Computed values

Formula & System & Method & Remark & O 1s binding energy shift in the initial-state approximation, relative to the O mean in the pristine film [eV] & Initial-state oxygen 1s core-electron binding energy minus that of the same atom without the defect [eV] \\
\hline
amorphous InGaZnO4 (cooled at 270 K/ps) & O atom (bonded to 2 In and 1 Ga; 3.18 Å from the defect) at an O vacancy (charge 0; the missing O was bonded to 2 In and 1 Ga; nearest metals In at 1.7 Å, In at 2.1 Å, Ga at 2.4 Å, Ga at 3.1 Å and Ga at 3.4 Å) & r2SCAN & not checked against measurements; a learned potential made the glass; the structure isn't a minimum in HSE06; with the core hole its sign may differ & -0.06 & 0.05 \\
amorphous In-Ga oxide (In:Ga = 1:1) & O atom (bonded to 1 In and 2 Ga; 2.84 Å from the defect) at interstitial H (charge -1; as H on metal; nearest metals In at 1.8 Å, Ga at 2.3 Å, Ga at 2.9 Å, In at 3.0 Å and Ga at 3.2 Å) & r2SCAN & not checked against measurements; a learned potential made the glass; usually not the lowest form at this charge; without the cell's charged background, about 0.2 eV higher per unit of positive charge; with the core hole its sign may differ & -0.10 & -0.35 \\
In2O3 (amorphous) & O atom (neighbours In at 2.07 Å (which has 5 O), In at 2.10 Å (5 O), In at 2.15 Å (7 O), In at 2.31 Å (5 O); 2.66 Å from the defect) at interstitial H (charge -1; as H on metal; nearest metals In at 1.9 Å, In at 2.0 Å, In at 2.8 Å, In at 2.8 Å and In at 3.1 Å) & r2SCAN & not checked against measurements; a learned potential made the glass; usually not the lowest form at this charge; includes a lasting rearrangement of the glass; without the cell's charged background, about 0.2 eV higher per unit of positive charge; with the core hole its sign may differ & -0.18 & -0.57 \\
amorphous Ga2O3 & O atom (bonded to 4 Ga; 2.47 Å from the defect) at interstitial H (charge -1; as H on metal; nearest metals Ga at 1.6 Å, Ga at 2.8 Å, Ga at 2.9 Å, Ga at 3.0 Å and Ga at 3.2 Å) & r2SCAN & not checked against measurements; a learned potential made the glass; usually not the lowest form at this charge; without the cell's charged background, about 0.2 eV higher per unit of positive charge; with the core hole its sign may differ & 0.17 & -0.63 \\
gallium zinc oxide (amorphous, 5 Ga per 1 Zn) & O atom (bonded to 4 Ga; 2.86 Å from the defect) at interstitial H (charge -1; as a hydroxyl; nearest metals Ga at 2.3 Å, Zn at 2.8 Å, Ga at 3.0 Å, Ga at 3.1 Å and Ga at 3.1 Å) & r2SCAN & not checked against measurements; a learned potential made the glass; metals trap two of the electrons, and in HSE06 such forms are almost never as stable as charge +1; without the cell's charged background, about 0.2 eV higher per unit of positive charge; with the core hole its sign may differ & -0.36 & -0.18 \\
a-In–Ga–Zn–O with cation ratio In:Ga:Zn = 5:1:3 & O atom (bonded to 3 In and 1 Zn; 2.51 Å from the defect) at interstitial H (charge -1; as a hydroxyl; nearest metals Zn at 2.5 Å, Zn at 2.6 Å, Zn at 2.6 Å, In at 2.9 Å and In at 2.9 Å) & r2SCAN & not checked against measurements; a learned potential made the glass; metals trap two of the electrons, and in HSE06 such forms are almost never as stable as charge +1; includes a lasting rearrangement of the glass; without the cell's charged background, about 0.2 eV higher per unit of positive charge; with the core hole its sign may differ & -0.27 & -0.05 \\
a-In–Ga–Zn–O with cation ratio In:Ga:Zn = 1:1:2 & O atom (bonded to 1 In and 2 Ga; 2.73 Å from the defect) at an O vacancy holding one H (charge +1; as H on metal; the missing O was bonded to 2 Ga and 1 Zn; nearest metals Ga at 1.7 Å, Ga at 1.9 Å, Zn at 2.0 Å, In at 3.2 Å and Zn at 3.4 Å) & r2SCAN & not checked against measurements; a learned potential made the glass; without the cell's charged background, about 0.2 eV higher per unit of positive charge; with the core hole its sign may differ & 0.29 & 0.38 \\
a-In–Ga–Zn–O with cation ratio In:Ga:Zn = 5:1:6 & O atom (bonded to 2 In and 2 Zn; 2.98 Å from the defect) at an O vacancy (charge +2; the missing O was bonded to 3 In and 1 Zn; nearest metals In at 2.4 Å, In at 2.5 Å, Zn at 2.7 Å, In at 2.9 Å and Zn at 3.1 Å) & r2SCAN & not checked against measurements; a learned potential made the glass; without the cell's charged background, about 0.2 eV higher per unit of positive charge; with the core hole its sign may differ & 0.42 & 0.26 \\